Calculated properties

thermal ALD of Cu on Cu(111) from [CuI]3, then SiH(CH3)3, doses: 10 Pa for 2 s then 100 Pa for 10 s, with 5 s purges | a mean-field microkinetic model on r2SCAN+rVV10//rev-vdW-DF2 (worse than guessing on published processes) (remark: this model missed its lab check; growth may be false or begin too cold, as the functionals may put it too far downhill; self-limited growth, with solid Cu15Si4 favoured) | net growth per cycle (GPC) of Cu at 400 °C: 1.7 atoms/nm²